First-principles data

| crystal | symmetry | functional | remark | formation energy by the RPA [eV per atom] |
|---|---|---|---|---|
| Co2MgB2 | I4/mmm | the RPA on formation and cohesion (on PBEsol's orbitals) | from ferromagnetic hcp Co | -0.24 |